At the rev-vdW-DF2 level, adsorbed CCCHCHCHCHCO on Cu(111) shows a minimum adsorbate–surface C–Cu distance of 1.96 Å, a minimum adsorbate–surface O–Cu distance of 2.10 Å, a longest intra-adsorbate C-C bond length of 1.44 Å and a r(C–O) within the adsorbate of 1.27 Å.